With r²SCAN+D3(BJ)-ATM, we obtain for S4 Se4 Ti1 Zr3 in No. 8 (remark: doubtful: it includes the strain energy of another functional's geometry) an energy of mixing from ZrSSe and TiSSe in the P63mc structure of 17.02 meV/atom.